DFT-r2SCAN predicts that HfTiGe (P-62m, No. 189) has a real permittivity ε′ at 633 nm of -1.2 and an imaginary part of the dielectric function at 633 nm of 20. DFT-r2SCAN gives Ti₃CAs (Cmcm, No. 63) a real permittivity ε′ at 633 nm of 1.2 and an imaginary part of the dielectric function at 633 nm of 18. DFT-r2SCAN gives SrSc4In5 (P4/mmm) a real permittivity ε′ at 633 nm of -2.3 and an imaginary part of the dielectric function at 633 nm of 20. DFT-r2SCAN predicts that Th₂RuIr₃Si₄ (P-4m2, No. 115) has a real permittivity ε′ at 633 nm of 7.0 and an imaginary part of the dielectric function at 633 nm of 16. DFT-r2SCAN gives Ta₃Ga₂C (P4₁32, No. 213) a real permittivity ε′ at 633 nm of 4.8 and an imaginary part of the dielectric function at 633 nm of 32. DFT-r2SCAN gives Rh₇Te (Fm-3m, No. 225) a real permittivity ε′ at 633 nm of -22 and an imaginary part of the dielectric function at 633 nm of 36. DFT-r2SCAN predicts that YScPt₄Si₂ (Amm2, No. 38) has a real permittivity ε′ at 633 nm of 13 and an imaginary part of the dielectric function at 633 nm of 19. DFT-r2SCAN predicts that Ni7B3 (P63mc) has a real permittivity ε′ at 633 nm of -3.8 and an imaginary part of the dielectric function at 633 nm of 18. DFT-r2SCAN gives YMgAgCd (F-43m, No. 216) a real permittivity ε′ at 633 nm of -3.2 and an imaginary part of the dielectric function at 633 nm of 6.6. r²SCAN+rVV10 gives CoRh₂Te₆ (C2/m, No. 12) a real permittivity ε′ at 633 nm of 1.9 and an imaginary part of the dielectric function at 633 nm of 20. DFT-r2SCAN predicts that Ba₂PtAg₃ (Fmmm, No. 69) has a real permittivity ε′ at 633 nm of 1.4 and an imaginary part of the dielectric function at 633 nm of 12. DFT-r2SCAN gives La₂PdPt₃Sn₄ (P-4m2, No. 115) a real permittivity ε′ at 633 nm of -1.9 and an imaginary part of the dielectric function at 633 nm of 15. DFT-r2SCAN predicts that Ti2Rh5Si (Pbam) has a real permittivity ε′ at 633 nm of 18 and an imaginary part of the dielectric function at 633 nm of 31. DFT-r2SCAN gives Pd₈Cu₂Te (C2/m, No. 12) a real permittivity ε′ at 633 nm of -8.9 and an imaginary part of the dielectric function at 633 nm of 21. DFT-r2SCAN gives Ti₃Ru₄Al (R-3m, No. 166) a real permittivity ε′ at 633 nm of 26 and an imaginary part of the dielectric function at 633 nm of 34. DFT-r2SCAN predicts that Sc₄MgRh₂ (R-3m, No. 166) has a real permittivity ε′ at 633 nm of 2.0 and an imaginary part of the dielectric function at 633 nm of 13.